Nb on Zr's site next to Sr on Zr's site in monoclinic ZrO2 (P21/c) (charge -2, spin 1/2, about C1 symmetry, nucleus: Zr with 7 O at 2.06 to 2.27 Å, 3.41 Å from the atom with the most spin) was studied in PBEsol on HSE06 geometries (remark: hardly checked against measurements for such a metal; the isotropic part is numerically unsure by about 3 MHz; the isotropic part lacks core polarization), where its isotropic hyperfine parameter a for zirconium-91 equals -10.9 MHz.
Within DD-PBE0 on HSE06 geometries, a complex of O-site F and Hf-site Y (FO–YHf) in HfZrO4 (HZO) (Pc, no. 7) (polar orthorhombic phase, Hf and Zr in alternate (001) planes, charge +1, spin 1/2, on the O site with 2 Hf and 1 Zr at a mean 2.11 Å, about C1 symmetry, nucleus: Zr with 7 O at 2.09 to 2.26 Å, 2.12 Å from the atom with the most spin) (remark: a lower, rearranged state exists; the isotropic part is numerically unsure by about 3 MHz; the isotropic part lacks core polarization) is found to have an isotropic hyperfine parameter a for zirconium-91 of 9.99 MHz.